Task: estimate the DD-PBE0 on HSE06 geometries result for vanadium (V, which isn't a vacancy) on Si's site in 3C-SiC [F-43m] (3C polytype, charge 0, spin 1/2, about D2d symmetry, nucleus: C with 3 Si at 1.87 to 1.88 Å and 1 V at 1.96 Å, 1.96 Å from the atom with the most spin, mean of 4 alike).
Answer: ¹³C isotropic hyperfine parameter a_iso -17.1 MHz, axial component b of the carbon-13 hyperfine tensor (A∥ = a + 2b) 0.72 MHz and Voronoi atomic spin population ρ -0.011 electrons

Q: What does PBEsol on HSE06 geometries give for substitutional Ag in diamond (carbon) (charge +1, spin 1, about C3v symmetry, nucleus: C with 4 C at 1.53 to 1.55 Å, 2.29 Å from the atom with the most spin, mean of 3 alike)?
A: The ¹³C isotropic hyperfine parameter a_iso is 10.3 MHz, the axial component b of the carbon-13 hyperfine tensor (A∥ = a + 2b) is 1.65 MHz and the Voronoi atomic spin population ρ is 0.025 electrons.